DFT results

* HfZrN (hafnium zirconium nitride) in P3m1, #156: derived from Eliashberg theory (on r2SCAN's linear response, with PBEsol's spin-orbit correction) clean-limit depairing current density 61.2 MA/cm²
* Cd4Al6O12Te in I-43m: HSE06 hybrid DFT computed direct band gap 3.89 eV, computed band gap with SOC 3.72 eV